Relaxed structures from a DFT study of B on Ga's site next to Mg on Ga's site in GaN (P63mc)

They can include metastable forms, forms that only their symmetry keeps from distorting, and reference structures, such as a clean host or a free molecule. Many lattices were held, and may come from another functional. Learned potentials proposed many of the starting structures, and made any amorphous part.

A supercell with the defect (1 B, 34 Ga, 1 Mg and 36 N atoms, net moment 1 μB), relaxed in r2SCAN:
72
Lattice="-7.9599 2.7574 5.1846 7.9599 -2.7574 5.1846 4.7759 8.2721 5.1846" pbc="T T T"
N -0.026 1.848 1.962
Ga 1.592 0.941 2.549
Ga -1.608 0.922 2.6
N 6.328 -1.832 4.536
N 1.596 0.913 4.521
N -3.114 3.637 4.51
N -1.566 0.894 4.553
N 4.773 0.933 4.563
N 0.027 3.674 4.559
N 3.223 3.726 4.58
Ga 4.738 -0.91 5.148
Ga 0.021 1.832 5.193
Ga 6.374 1.826 5.186
Ga -3.129 1.874 5.186
Ga 3.177 1.855 5.202
Ga -1.594 4.579 5.182
Ga 1.605 4.601 5.197
Ga 4.827 4.639 5.215
Ga 3.163 7.383 5.199
N 6.259 7.395 6.835
N 4.77 -0.928 7.099
N 6.367 1.841 7.132
N -3.203 1.852 7.128
N -1.592 4.588 7.145
N 1.587 4.592 7.143
N 4.775 4.587 7.148
N 7.946 4.597 7.132
N -0.001 7.344 7.101
N 3.161 7.355 7.14
N 0.004 1.813 7.159
N 3.138 1.809 7.19
N -4.783 4.609 7.211
Ga 4.757 6.429 7.742
Ga 7.906 6.463 7.655
Ga 0.006 9.181 7.724
Ga -1.614 0.921 7.772
Ga 4.779 0.908 7.782
Ga 7.956 0.927 7.791
Ga -3.207 3.702 7.786
Ga 0.001 3.665 7.777
Ga 3.174 3.671 7.81
Ga 6.357 3.667 7.791
Ga 9.557 3.679 7.77
Ga -4.774 6.43 7.796
Ga -1.594 6.433 7.76
Ga 1.578 6.424 7.777
Ga 1.558 0.842 7.854
N 7.925 6.448 9.636
N 0.207 9.07 9.646
N 0.014 3.642 9.734
N 3.179 3.703 9.73
N 6.367 3.672 9.738
N 9.573 3.683 9.722
N -1.587 6.43 9.719
N 1.599 6.423 9.734
N 4.792 6.436 9.694
N 1.437 0.596 9.844
N -3.008 9.337 9.856
Ga 7.953 4.607 10.327
Ga 6.362 7.357 10.349
Ga -0.041 1.813 10.389
Mg 3.143 1.75 10.366
Ga 1.612 4.57 10.378
Ga 4.756 4.588 10.373
Ga -0.001 7.301 10.379
Ga 3.202 7.333 10.371
B -2.053 10.335 10.519
N 1.587 4.601 12.335
N 3.206 7.345 12.34
N 6.38 7.329 12.299
N 4.775 4.63 12.357
Ga 4.815 6.462 13.018

A supercell with the defect (1 B, 34 Ga, 1 Mg and 36 N atoms, net moment 1 μB), relaxed in HSE06:
72
Lattice="-7.9599 2.7574 5.1846 7.9599 -2.7574 5.1846 4.7759 8.2721 5.1846" pbc="T T T"
N -0.027 1.85 1.963
Ga 1.59 0.945 2.549
Ga -1.607 0.923 2.6
N 6.326 -1.831 4.536
N 1.596 0.913 4.522
N -3.109 3.634 4.509
N -1.562 0.894 4.554
N 4.774 0.933 4.564
N 0.028 3.675 4.56
N 3.223 3.727 4.582
Ga 4.739 -0.909 5.146
Ga 0.022 1.832 5.192
Ga 6.373 1.826 5.186
Ga -3.117 1.876 5.187
Ga 3.178 1.854 5.201
Ga -1.593 4.58 5.181
Ga 1.605 4.601 5.197
Ga 4.826 4.638 5.218
Ga 3.158 7.386 5.2
N 6.254 7.396 6.835
N 4.771 -0.927 7.098
N 6.367 1.843 7.132
N -3.203 1.852 7.128
N -1.592 4.588 7.146
N 1.586 4.592 7.143
N 4.774 4.587 7.15
N 7.946 4.598 7.132
N -0.001 7.343 7.1
N 3.158 7.356 7.141
N 0.003 1.814 7.16
N 3.139 1.809 7.19
N -4.783 4.609 7.221
Ga 4.753 6.429 7.74
Ga 7.908 6.462 7.656
Ga 0.009 9.179 7.71
Ga -1.613 0.921 7.772
Ga 4.779 0.908 7.781
Ga 7.956 0.928 7.79
Ga -3.207 3.702 7.787
Ga 0.001 3.664 7.777
Ga 3.173 3.67 7.81
Ga 6.356 3.668 7.79
Ga 9.558 3.679 7.77
Ga -4.774 6.432 7.796
Ga -1.594 6.433 7.76
Ga 1.578 6.423 7.777
Ga 1.557 0.841 7.851
N 7.924 6.449 9.638
N 0.228 9.058 9.637
N 0.014 3.642 9.735
N 3.18 3.707 9.728
N 6.367 3.672 9.737
N 9.573 3.684 9.722
N -1.587 6.432 9.721
N 1.599 6.422 9.734
N 4.792 6.437 9.694
N 1.431 0.595 9.844
N -3.012 9.338 9.859
Ga 7.952 4.605 10.326
Ga 6.36 7.357 10.348
Ga -0.045 1.814 10.39
Mg 3.145 1.751 10.37
Ga 1.614 4.57 10.376
Ga 4.755 4.589 10.37
Ga 0.001 7.29 10.381
Ga 3.201 7.333 10.369
B -2.066 10.34 10.523
N 1.587 4.601 12.335
N 3.205 7.346 12.341
N 6.38 7.328 12.301
N 4.775 4.63 12.358
Ga 4.815 6.462 13.015

A supercell with the defect (1 B, 34 Ga, 1 Mg and 36 N atoms, net moment 1 μB), relaxed in PBEsol:
72
Lattice="-7.9599 2.7574 5.1846 7.9599 -2.7574 5.1846 4.7759 8.2721 5.1846" pbc="T T T"
N -0.021 1.827 1.957
Ga 1.595 0.889 2.522
Ga -1.617 0.913 2.605
N 6.344 -1.843 4.54
N 1.578 0.912 4.505
N -3.109 3.638 4.508
N -1.641 0.91 4.56
N 4.777 0.914 4.571
N 0.023 3.672 4.551
N 3.212 3.715 4.569
Ga 4.75 -0.93 5.185
Ga -0.015 1.825 5.181
Ga 3.169 1.848 5.187
Ga 6.387 1.813 5.187
Ga -3.262 1.861 5.181
Ga -1.592 4.58 5.188
Ga 1.604 4.609 5.194
Ga 4.826 4.628 5.193
Ga 3.256 7.357 5.187
N 6.351 7.35 6.858
N 4.738 -0.941 7.146
N -3.195 1.841 7.133
N 0.006 1.815 7.148
N 6.374 1.833 7.135
N -1.589 4.584 7.147
N 1.58 4.608 7.141
N 4.784 4.585 7.136
N 7.955 4.594 7.139
N -0.007 7.378 7.148
N 3.18 7.351 7.135
N 3.149 1.825 7.166
N -4.777 4.601 7.208
Ga 4.8 6.445 7.711
Ga 7.914 6.454 7.699
Ga 1.569 0.845 7.846
Ga -1.611 0.914 7.773
Ga 4.774 0.908 7.78
Ga 7.962 0.906 7.78
Ga -3.206 3.682 7.791
Ga 0.003 3.657 7.783
Ga 3.175 3.689 7.796
Ga 6.368 3.667 7.791
Ga 9.553 3.681 7.78
Ga -4.778 6.424 7.786
Ga -1.595 6.427 7.77
Ga 1.582 6.446 7.785
Ga -0.059 9.214 7.833
N 0.028 3.616 9.739
N 6.38 3.677 9.746
N 9.592 3.693 9.737
N 3.169 3.752 9.715
N -1.581 6.411 9.723
N 4.785 6.448 9.678
N 7.939 6.443 9.669
N 1.547 6.491 9.741
N 1.503 0.58 9.797
N -2.971 9.288 9.82
N -0.251 9.326 9.817
Mg 3.144 1.791 10.35
Ga 6.361 7.357 10.346
Ga 0.022 1.746 10.376
Ga 1.593 4.619 10.369
Ga 4.763 4.606 10.364
Ga 7.973 4.616 10.366
Ga 3.188 7.344 10.369
Ga -0.056 7.419 10.375
B -1.628 10.112 10.358
N 1.587 4.601 12.328
N 4.776 4.615 12.338
N 3.205 7.337 12.338
N 6.358 7.34 12.274
Ga 4.813 6.447 13.018

A supercell with the defect (1 B, 34 Ga, 1 Mg and 36 N atoms, net moment 1 μB), relaxed in RPBE:
72
Lattice="-7.9599 2.7574 5.1846 7.9599 -2.7574 5.1846 4.7759 8.2721 5.1846" pbc="T T T"
N -0.021 1.827 1.957
Ga 1.596 0.887 2.517
Ga -1.618 0.914 2.605
N 6.345 -1.841 4.541
N 1.578 0.913 4.499
N -3.122 3.647 4.512
N -1.646 0.912 4.561
N 4.776 0.915 4.571
N 0.022 3.672 4.552
N 3.213 3.716 4.567
Ga 4.75 -0.929 5.185
Ga -0.016 1.824 5.181
Ga 3.167 1.849 5.186
Ga 6.388 1.811 5.187
Ga -3.267 1.864 5.18
Ga -1.596 4.58 5.188
Ga 1.604 4.609 5.194
Ga 4.827 4.63 5.192
Ga 3.26 7.357 5.186
N 6.351 7.35 6.85
N 4.737 -0.941 7.147
N -3.194 1.841 7.133
N 0.008 1.814 7.148
N 6.373 1.832 7.136
N -1.589 4.583 7.147
N 1.58 4.607 7.142
N 4.783 4.584 7.137
N 7.956 4.594 7.14
N -0.005 7.38 7.149
N 3.181 7.351 7.135
N 3.146 1.826 7.165
N -4.777 4.601 7.194
Ga 4.802 6.445 7.709
Ga 7.913 6.455 7.697
Ga -1.61 0.914 7.772
Ga 4.771 0.91 7.781
Ga 7.961 0.906 7.781
Ga -3.208 3.683 7.789
Ga 0.003 3.656 7.783
Ga 3.174 3.686 7.799
Ga 6.368 3.667 7.792
Ga 9.554 3.681 7.781
Ga -4.778 6.422 7.783
Ga -1.594 6.427 7.769
Ga 1.583 6.445 7.785
Ga -0.06 9.214 7.837
Ga 1.571 0.846 7.851
N 0.03 3.613 9.74
N 3.167 3.736 9.721
N 6.381 3.678 9.748
N 9.594 3.694 9.739
N -1.58 6.409 9.723
N 4.784 6.447 9.676
N 7.939 6.444 9.666
N 1.547 6.491 9.742
N 1.516 0.581 9.805
N -2.964 9.292 9.823
N -0.256 9.329 9.82
Mg 3.139 1.788 10.347
Ga 6.361 7.358 10.345
Ga 0.027 1.745 10.375
Ga 1.593 4.617 10.369
Ga 4.76 4.603 10.364
Ga 7.975 4.617 10.366
Ga 3.188 7.343 10.37
Ga -0.056 7.421 10.374
B -1.626 10.113 10.359
N 1.587 4.601 12.329
N 4.776 4.616 12.338
N 3.207 7.337 12.339
N 6.359 7.341 12.272
Ga 4.815 6.447 13.021
